YMg3 (Pm-3m, No. 221) by r2SCAN => theoretical band gap 0.0 eV
Zr4CoSn (P4/mcc) by r2SCAN => theoretical band gap 0.0 eV
KZnInBr4 (P2_1/m, No. 11) by HSE06 => theoretical band gap 4.0 eV
C7H6BrCl (Pna2_1, No. 33) by HSE06 => theoretical band gap 4.5 eV
BaBi2F11 (Ibam, No. 72) by HSE06 => theoretical band gap 0.0 eV
Mn3PtTe8 (R-3m) by HSE06 => theoretical band gap 0.0 eV
Au4Ga2Sn5 (C2/m, No. 12) by r2SCAN => theoretical band gap 0.0 eV
BaPdIrO6 (P312, No. 149) by HSE06 => theoretical band gap 1.8 eV
Er2UO6 (Immm, No. 71) by HSE06 (remark: 4f levels left out) => theoretical band gap 3.0 eV
Cs2LaYSe4 (P2/m) by HSE06 => theoretical band gap 2.7 eV
Na3Ba2SrAs2P (Amm2, No. 38) by r2SCAN+rVV10 => theoretical band gap 1.4 eV
Cs2K2HgAs2 (R-3m, No. 166) by HSE06 => theoretical band gap 1.3 eV